Simulation summary

| crystal | symmetry | case | functional | ΔE$_{rxn}$ for hydrolytic decomposition yielding HF [eV per H₂O] |
|---|---|---|---|---|
| Pb$_{2}$HgF$_{6}$ | Immm | anion: F | DFT (r2SCAN) | 0.01 |